Simulation summary

formula & space group & method & result \\
\hline
Sr$_2$PuZrN$_4$ & P2/m, #10 & DFT-r2SCAN & volume 16 Å³/atom \\
C$_9$H$_{17}$NO$_4$ & P2$_1$, #4 & r²SCAN+rVV10 & bulk modulus 14 GPa \\
Zr$_5$TaRh$_6$ & C2/m, #12 & DFT-r2SCAN & elastic constant (C46) 4.0 GPa \\
C$_{15}$H$_{18}$Cl$_2$O$_3$ & P$\bar{1}$, #2 & r²SCAN+rVV10 & formation energy -0.3 eV/atom \\
C6H12N2O8 & P21/c & r²SCAN+rVV10 & field gradient Vzz (N) 2.82 ×10²¹ V/m²; field gradient's asymmetry (N) 0.25; quadrupole coupling size (N) 1.40 MHz; highest NQR line (N) 1.13 MHz \\
ZrIr$_3$Si$_2$ & C2/m, #12 & DFT-r2SCAN & states at the Fermi level per eV per atom of its element (Zr 4d) 0.66; states at the Fermi level per eV per atom of its element (Ir 5d) 0.45; states at the Fermi level per eV per atom of its element (Si 3p) 0.20 \\
NiRuTeO$_6$ & P$\bar{3}$1c, #163 & r²SCAN+U & mean Bader charge (Ni) 1.44 e; mean Bader charge (Ru) 1.90 e; mean Bader charge (Te) 3.28 e; mean Bader charge (O) -1.10 e \\
LaMgAuAl$_2$ & Imm2, #44 & DFT-r2SCAN & calculated band gap with spin-orbit coupling 0.00 eV \\